Computed values

PbHg2I6 (P1) | optB86b-vdW | total magnetic moment per atom: 0.00 μB per atom